Simulation summary

NbPtSe2Te2 in No. 10 was studied in rev-vdW-DF2, where its average of the 6 shortest interatomic distances from the Nb site equals 2.678 Å.
HfZrNb2O8 in Cm was studied in PBE, where its average of the 6 shortest interatomic distances from the Nb site equals 2.061 Å.